Computed values

the gas-phase reaction Sn(dmamp)2 + H2O → Sn(OH)(dmamp) + Hdmamp, dmamp: 1-dimethylamino-2-methyl-2-propoxo | ωB97M-V//PBE0-D3(BJ) (remark: not checked against measurements; the saddle lies below the separated products; the barrier from the reactants' complex may be much higher) | enthalpy of activation at 298 K (one step, relative to separated reactants) 36.5 kJ mol⁻¹ | Gibbs free energy of activation at 298 K and 1 bar (one step, relative to separated reactants) 84 kJ mol⁻¹ | Gibbs free energy of activation at 500 K and 1 bar (one step, relative to separated reactants) 117 kJ mol⁻¹ | Gibbs free energy of activation at 700 K and 1 bar (one step, relative to separated reactants) 149 kJ mol⁻¹
gas-phase reaction Ga(NEt2) → GaH + EtN=CHMe | CCSD(T)//PBE0-D3(BJ) (remark: not checked against measurements; the saddle lies below the separated products) | enthalpy of activation at 298 K (one step) 133.2 kJ mol⁻¹
gas-phase reaction Zr(OMe)4 → ZrH(OMe)3 + HCHO | CCSD(T)//PBE0-D3(BJ) (remark: not checked against measurements; the saddle lies below the separated products) | enthalpy of activation at 298 K (one step) 229.9 kJ mol⁻¹
MoO2Br2 + SiH2Cl2 → MoO2(SiHCl2)Br + HBr (silylation, gas phase) | PBE0-D3(BJ)//ωB97X-D3(BJ) (remark: not checked against measurements) | enthalpy barrier at 298 K with respect to the free reactants on the singlet potential energy surface 147.5 kJ mol⁻¹